{"formula": "Ca₂Ni₄PAs₃", "sg": "C222", "case": "substitutional Si impurity at the As site (Si_As) (4-fold site), 1 in 9", "xc": "vdW-DF2", "mean density of states in a window of roughly ±0.4 eV centred on EF [states/eV per atom]": 0.644}